Calculated properties

crystal & symmetry & system & theory & result \\
\hline
hafnium monosulfide & #109 & (110) surface plane, 13.1 Å film & HISS & calculated smallest direct gap 0.569 eV \\
Ti₂RuAu & #123 & - & r2SCAN+SOC & density of states within about 0.4 eV of the Fermi level 0.896 states/eV per atom \\